DFT results

Experimentally, undoped HfO2 (phase not stated) has a band gap of 5.68 eV.
Task: estimate the GW (G0W0 from r2SCAN) result for the point defect Si(O) (3-fold site) in orthorhombic hafnium(IV) oxide (space group Pca2₁, orthorhombic) (substituted fraction x = 1/16).
Answer: calculated largest energy gap near the Fermi level 3.036 eV and calculated energy gap between occupied and unoccupied states 3.036 eV

Q: What does HSE give for monoclinic bismuth vanadium tetraoxide (space group C2, monoclinic)?
A: The lattice parameter a is 7.878 Å, the lattice constant b is 5.726 Å and the c is 5.323 Å.

Q: What does SevenNet-0 (machine-learned potential) give for tetragonal Rb₂NbO₃F (space group I4mm, tetragonal)?
A: The heat of formation is -2.50 eV per atom.

Task: estimate the optB86b-vdW result for the point defect Cuᵢ[0] in tetragonal Hf₂Cu₂Ga (space group P4/mbm, tetragonal) (cell size N_atoms = 30).
Answer: DOS near EF (about ±0.4 eV) 0.630 states/eV per atom

Q: What does r2SCAN+SOC give for the tetragonal Pt₂CuAl (100) surface (space group I4/mmm, tetragonal) (film thickness 8.0 Å)?
A: The E_surf is 2.09 J/m².

Q: What does PBEsol+SOC give for tetragonal CoPt₈ (space group I4/mmm, tetragonal)?
A: The DOS near EF (about ±0.2 eV) is 1.386 states/eV per atom, the largest on-site spin moment is 2.004 μB and the max. abs. orbital moment on a single atom is 0.045 μB.

Task: estimate the HSE result for the tetragonal NaMg₂AlSe₄ (100) surface (space group I4̄2m, tetragonal) (film thickness 15.7 Å).
Answer: calculated band-gap energy 2.49 eV

Experiment gives Mo (bcc, Im-3m) a mean surface energy of 2.2 J/m².
Q: What does MS0 give for the A15 molybdenum (001) surface (film thickness 10.6 Å) (remark: doubtful: it includes the strain energy of another functional's geometry)?
A: The E_surf is 3.12 J/m².